{"compound": "CaLa2NSn", "space_group": "P2/m", "system": "S-on-N substitution, sublattice concentration 1/6", "method": "GGA-PBEsol", "substitution energy E_sub [eV]": -0.14}
{"compound": "Al2As6BGa3", "space_group": "P1", "system": "Cd-on-Al substitution (site 1 of 2), sublattice concentration 1/4", "method": "DFT-LDA", "remark": "doubtful: it includes the strain energy of another functional's geometry", "substitution energy E_sub [eV]": 1.45}
{"compound": "O2ScY", "space_group": "R-3m", "system": "Bi-on-Sc substitution, sublattice concentration 1/7", "method": "TM", "remark": "doubtful: it includes the strain energy of another functional's geometry", "substitution energy E_sub [eV]": 1.11}
{"compound": "CdPb2SnTe4", "space_group": "P4mm", "system": "P-on-Te substitution (next to 1 Cd, 1 Pb and 4 Sn), sublattice concentration 1/16", "method": "MACE-MPA-0 (machine-learned potential)", "substitution energy E_sub [eV]": 1.28}
{"compound": "Mg5Sc3", "space_group": "Cmmm", "system": "Mn-on-Sc substitution (14-fold site), sublattice concentration 1/12", "method": "r²SCAN", "substitution energy E_sub [eV]": 0.56}
{"compound": "Ca2Cl2Te", "space_group": "P-3m1", "system": "Br-on-Te substitution, sublattice concentration 1/6", "method": "r2SCAN+D3(BJ)", "substitution energy E_sub [eV]": 0.83}
{"compound": "SrIn6Ga2", "space_group": "P4/mmm", "system": "Tl substituting for Ga, 1 in 8", "method": "vdW-DF2", "remark": "doubtful: it includes the strain energy of another functional's geometry", "substitution energy E_sub [eV]": 0.41}
{"compound": "HfPtSi", "space_group": "Pnma", "system": "Cu substituting for Si, 1 in 8", "method": "AM05", "remark": "doubtful: it includes the strain energy of another functional's geometry", "substitution energy E_sub [eV]": 2.00}